CsMgInAs<sub>2</sub> [C2/m, #12] was studied in r2SCAN, where its shortest interatomic distance equals 2.633 Å.